{"compound": "3/4-ML Cl-covered GaN(0001) (ML = one Cl per top Ga)", "system": "ligand transfer Cl* + Hacac → acac* + HCl, which hands acac to a top Ga atom (originally bonded to 3 N and 2 Cl), 1.05 nm² supercell", "method": "RPBE//r2SCAN+rVV10", "remark": "not checked against measurements; includes a rearrangement after desorption; other bonds change too; the polar slab has an unscreened field", "desorption energy of the gaseous reaction product [eV]": -1.11}
{"compound": "SiGe (F-43m) with V on 3.12% of the Ge sites (7.3×10²⁰ cm⁻³)", "system": "ordered alloy, periodic array of neutral dopants, at the undoped r2SCAN lattice, no spin-orbit coupling", "method": "HSE06 on r2SCAN geometries", "remark": "this method missed its lab check", "plasma effective mass of holes (undoped host, rigid bands, same carrier density) [m₀]": 0.323, "rigid-band unscreened plasma energy of the pristine host at equal hole density [eV]": 1.77}
{"compound": "interstitial H in amorphous In2O3 (in cells of 150 atoms)", "system": "number of atoms: 150, sample index: 3, Fermi level: CBM, reference: ½H2", "method": "DD-PBE0", "remark": "a learned potential made the glass; the activation energy is too high, to judge by measurements on In-Ga-Zn oxides", "E_form,min + E_mig (long-range), charge +1 [eV]": -0.14}
{"compound": "gas-phase silylation Hf(N(CH3)2)3Cp + SiH4 → Hf(N(CH3)2)2(SiH3)Cp + HN(CH3)2", "method": "ωB97X-D3(BJ)", "R_Hf–N (reacting bond in reactant 1) [Å]": 2.05, "BO_Mayer(Hf–N) of the reacting bond in reactant 1": 1.04, "Hf Hirshfeld charge (first reactant) [e]": 0.63, "length of the hydrogen–silicon bond that reacts in the second reactant [Å]": 1.48, "MBO of the reacting H–Si bond in reactant 2": 0.96}
{"compound": "In-Ga-Zn oxide (amorphous, 1:4:1 metal atomic ratio)", "system": "O atom (bonded to 1 In and 2 Ga; 2.63 Å from the defect) at interstitial H (charge -1; as H on metal; nearest metals Ga at 1.7 Å, Zn at 1.8 Å, Ga at 2.8 Å, Ga at 3.0 Å and Ga at 3.1 Å)", "method": "LAK on r2SCAN geometries", "remark": "such values missed their lab check; a learned potential made the glass; usually not the lowest form at this charge", "electric quadrupole coupling constant C_Q of the O-17 nucleus [MHz]": 5.75}
{"compound": "amorphous In-Zn oxide (In:Zn = 2:1)", "system": "O atom (neighbours Zn at 1.95 Å (which has 4 O), In at 2.09 Å (6 O), In at 2.11 Å (6 O)), defect-free, quenched sample 2, 1 eV broadening, energy scale calibrated to ZnO's measured peak", "method": "LAK with a full core hole on r2SCAN geometries", "remark": "not checked against measurements; a learned potential made the glass", "oxygen K-edge photoabsorption cross section at peak 1 of 5 [Mb]": 0.83, "O K-edge absorption cross section at the 2nd of 5 peaks [Mb]": 0.64, "σ_peak (O K-edge XAS, peak 3 of 5) [Mb]": 0.67, "photoabsorption cross-section σ at O K-edge peak 4 of 5 [Mb]": 0.57, "photoabsorption cross-section σ at O K-edge peak 5 of 5 [Mb]": 0.43}
{"compound": "Fe/1T-ZrS2 monolayer (single adatom)", "method": "DFT-PBEsol", "remark": "the same calculation in r2SCAN+rVV10 missed its lab check on metal adatoms", "adatom adsorption energy, E_ads = E(slab+atom) − E(slab) − E(atom) [eV]": -5.012}
{"compound": "amorphous In-Zn oxide (In:Zn = 5:1)", "system": "In atom (bonded to 5 O; 3.68 Å from the defect) at an O vacancy (charge +2; the missing O was bonded to 4 In; nearest metals In at 2.3 Å, In at 2.7 Å, In at 2.7 Å, In at 2.8 Å and In at 3.4 Å)", "method": "LAK on r2SCAN geometries", "remark": "such values missed their lab check, which had only other elements; a learned potential made the glass", "C_Q (e²qQ/h) of ¹¹⁵In [MHz]": -262}
{"compound": "β-Ga2O3", "space_group": "C2/m", "system": "Ca on Ga's site next to a vacancy of Ga, on the Ga site with 4 O neighbours at a mean 1.84 Å and the Ga site with 4 O neighbours at a mean 1.84 Å, net spin 3 μB at charge +3 and 4 μB at charge +2", "method": "DFT-r2SCAN", "remark": "it has rearranged away from the named sites; the same atoms are lower as another defect; the spin is unsure; one charge is never the lowest (negative U); one vibration describes it poorly; one charge would lose its carrier to a band; such values missed their lab check", "effective phonon energy ħΩ in charge state +3, along the +3/+2 configuration coordinate [meV]": 79, "effective phonon energy ħΩ in charge state +2, along the +3/+2 configuration coordinate [meV]": 27}
{"compound": "the aqueous cleavage of the Zr-O bond of Zr(OH)3-OZr(OH)3 (a cluster model of ZrO2) by HF2⁻", "system": "no further explicit waters, etchant at 1 mol/L, a path on which the metal first binds the new group", "method": "ωB97M-V/SMD//B3LYP-D4", "remark": "this method missed its lab check; the metal has fewer neighbors than in many solids, so may react far more easily than its film; the metal may hold too few waters; with so few waters the barrier may be far off; ωB97M-V's barriers on metals are below measured ones; forms with a further bridge, which can be much lower, were left out", "maximum Gibbs energy rise from the reactants or any minimum to a later transition state at 25 °C [kJ/mol]": 68.3, "log10 of the pseudo-first-order Eyring rate constant per bond in s⁻¹ at 25 °C and 1 mol/L etchant": 0.8}
{"compound": "Ge(100) slab with I surface coverage of 9.4 atoms per square nanometre, built from the bare p(2×2) surface with buckled dimers", "system": "1.28 nm² supercell", "method": "HSE06//r2SCAN+rVV10", "remark": "a rebuilt layer, which a real surface needn't reach; r2SCAN+rVV10 missed its lab check on level shifts", "valence band maximum of the slab's upper half relative to vacuum [eV]": -6.33, "conduction band minimum of the slab's upper half relative to vacuum [eV]": -4.89}
{"compound": "gas-phase ligand exchange NbH3Cp2 + AlH3 → NbH4Cp + AlH2Cp", "method": "r2SCAN-D4//ωB97X-D3(BJ)", "remark": "not checked against measurements", "TS enthalpy at 298 K relative to separated reactants (singlet pathway, step 1 of 2) [kJ/mol]": 58.1}
{"compound": "regular Si-O bond near the interface of HfO2/nitrided SiO2 on Si(001)", "system": "1.4 Å into the amorphous SiO2 from interface 2, the first interface of SiO2 with HfO2, total charge 0, reaction: among the atoms of Si-O + a free H atom, a step that breaks Hf-O and Hf-O and forms Hf-O, Hf-O, Hf-O and O-H", "method": "r2SCAN+rVV10", "remark": "one path at one site in one model; may include a change elsewhere in the stack; not checked against measurements", "E_initial (ref. neutral site + isolated H atom) [eV]": -0.19}
{"compound": "In interstitial near the amorphous Al2O3/amorphous InGaZn4O7 interface", "system": "0.7 Å from interface 2 in a-InGaZn4O7, bonded to 5 O for q = +3 and to 5 O for q = +1", "method": "DFT-HSE06", "remark": "one site in one model; shallow levels aren't counted; includes a wider rearrangement of the stack; the defect moves or rebonds away from this site", "most stable charge state over the full EF range of the a-InGaZn4O7 bandgap [e]": 3}
{"compound": "Ge vacancy near the SiO2/relaxed Si0.25Ge0.75(001) interface", "system": "depth in Si0.25Ge0.75 = 4.7 Å relative to interface 2, first-shell neighbours 3×Ge, 1×Si", "method": "DFT-HSE06", "remark": "one site in one model; includes a wider rearrangement of the stack; not converged with the cell's size; a broken-symmetry spin state; this method missed its lab check", "energy of the -1/-2 transition level relative to the valence-band edge of Si0.25Ge0.75 [eV]": 0.59, "distance below the Si0.25Ge0.75 CBM of the Fermi level at which charge states -1 and -2 have equal formation energy [eV]": 0.24, "(-1/-2) charge transition level above the a-SiO2 VBM [eV]": 4.97, "trap depth below the conduction band of amorphous SiO2, -1/-2 transition [eV]": 2.50}
{"compound": "amorphous HfO2 with 6.7 F per nm²", "system": "surface Hf atom (bonded to 5 O and F, and to F of the adsorbate; 3.4 Å below the adsorbate-free surface's top heavy atom) beside intact adsorbed CHF3, coverage 0.84 per nm²", "method": "r2SCAN ΔSCF on r2SCAN+rVV10 geometries", "remark": "its lab check passed, but had no case like this; one small patch, and a learned potential made the glass; the surface is metastable, as it has a lower form; its calibration, in a metal, may not carry over; less sure for a transition metal in a compound", "Hf 4f7/2 binding energy (referenced to the vacuum level of the adsorbate-free surface, calibrated to one measured line) [eV]": 22.64}
{"compound": "water attack on cluster-modeled GaP (Ga(OH)2(H2O)-PH2) with Ga-P bond rupture in aqueous solution", "system": "hydrolysis in pure water, 6 additional explicit water molecules", "method": "PBE0-D3(BJ)/SMD//B3LYP-D4", "remark": "this method missed its lab check; in ωB97M-V/SMD it lies below a neighboring minimum, so is no barrier from that side; includes the metal's uptake of water; the metal may hold too few waters", "free energy of the second transition state (Ga–P bond breaking) relative to the isolated reactants at 25 °C [kJ/mol]": -3.1}
{"compound": "TiSi2", "space_group": "Cmcm, orthorhombic", "system": "Br interstitial migration, resting configuration: Br substituting for Si, displaced Si atom pushed off its site, minimum-diffusivity direction [010]", "method": "PBEsol + harmonic transition-state theory on rescaled r2SCAN geometries and vibrations", "remark": "not checked against measurements; the lowest interstitial has a host atom off its site, which may take a high barrier to reach; the small cell strains the saddle, raising its energy; the barrier for three-dimensional diffusion is at rougher settings; one hop wasn't confirmed by a DFT saddle, so a barrier may be higher; a lower path may have been missed; most of the impurity would be trapped at vacancies, so a measured diffusivity would be lower; reaching this path from the most stable site may cost more", "log10 diffusivity (m²/s, T = 100 °C)": -30.4, "log10 diffusivity (m²/s, T = 400 °C)": -19.9, "log10 diffusivity (m²/s, T = 800 °C)": -15.1, "diffusion activation energy Q (from the slope of the Arrhenius plot at 400 °C) [eV]": 1.73, "common logarithm of the diffusion frequency factor D₀ in m²/s at 400 °C": -6.9}
{"compound": "amorphous Ta2O5 bearing 4.7 OH groups per square nanometer", "system": "surface O atom (bonded to H and Ta, and to Al of the adsorbate; 1.0 Å below the adsorbate-free surface's top heavy atom) beside the adsorbed product of the step O-H* + AlMe2(OiPr) → O-AlMe(OiPr)* + CH4, at a coverage of 0.79/nm²", "method": "r2SCAN+rVV10", "remark": "one small patch, and a learned potential made the glass; the surface is metastable, as it has a lower form; the product may have lower forms", "O-H bond distance [Å]": 0.97, "O-Ta bond distance [Å]": 2.14, "surface–adsorbate O–Al bond length [Å]": 1.82}
{"compound": "the reaction ZrF4(g) + 4 SiH2Cl2(g) → ZrSi2(s) + 2 SiF2(g) + 8 HCl(g)", "method": "RPBE//rev-vdW-DF2", "remark": "this method missed its lab check, putting depositions too far uphill", "electronic energy change of the reaction, ΔE [eV]": 8.50, "Gibbs free energy of reaction at 200 °C and 1 bar partial pressure of each gas [eV]": 5.26, "Gibbs free energy of reaction at 300 °C and 1 bar partial pressure of each gas [eV]": 4.63, "Gibbs free energy of reaction at 400 °C and 1 bar partial pressure of each gas [eV]": 4.00}
{"compound": "gaseous Pb(OH)2", "system": "name: dihydroxolead", "method": "binary-encounter-Bethe (BEB) theory on G0W0 levels//ωB97X-D3(BJ)", "remark": "not checked against measurements; too low, as an outer core shell is left out", "electron-impact ionisation rate coefficient for Maxwellian electrons at kT = 2 eV [m³/s]": 2.4e-16, "electron-impact ionisation rate coefficient for Maxwellian electrons at kT = 3 eV [m³/s]": 1.9e-15, "electron-impact ionisation rate coefficient for Maxwellian electrons at kT = 5 eV [m³/s]": 1.2e-14, "electron-impact ionisation rate coefficient for Maxwellian electrons at kT = 10 eV [m³/s]": 6e-14}
{"compound": "4H-SiC", "space_group": "P63mc, hexagonal", "system": "F–Mg defect pair (F_i–Mg_Si), 4H polytype, charge +1, spin 1, on the quasi-cubic site of Si, about Cs symmetry, nucleus: Si with 4 C at 1.85 to 1.89 Å, 1.85 Å from the atom with the most spin, mean of 2 alike, the lower in isotropic coupling's size of 2 such", "method": "r2SCAN on HSE06 geometries", "atomic spin population (Voronoi partitioning) [electrons]": -0.002}
{"compound": "isomerization of adsorbed cyclo[CH(CH3)CH2N(CH3)2SiO] to adsorbed SiN(CH2CH(CH3)(O))(CH3)2 on the (111) facet of Ni", "method": "optB88-vdW//rev-vdW-DF2", "remark": "the same calculation in rev-vdW-DF2 missed its lab check", "forward barrier Ea,fwd, referenced to the adsorbed reactant [eV]": 1.34}
{"compound": "fluorine transfer from adsorbed SiClF3 to the Si-terminated HfSi(210) surface (b < c < a setting) to form adsorbed SiClF2", "method": "rev-vdW-DF2", "remark": "this method missed its lab check; DFT didn't follow the whole path", "forward barrier Ea,fwd, referenced to the adsorbed reactant [eV]": 0.26, "energy of the activated complex relative to the reactant in the gas phase [eV]": -0.18}